DFT results

Within r²SCAN, CaZnSnN2 in R-3m, no. 166 is found to have a density of 5.66 g cm⁻³, an energy above the convex hull of competing phases of 140 meV/atom, a cohesive energy Ec of 3.65 eV per atom and a DOS at the Fermi level of 0.17 per eV per atom.
HfMnSn2 in I4/mmm, no. 139 was studied in r²SCAN, where its density equals 9.40 g cm⁻³, its energy above the convex hull of competing phases equals 5 meV/atom, its cohesive energy Ec equals 4.25 eV per atom and its DOS at the Fermi level equals 0.41 per eV per atom.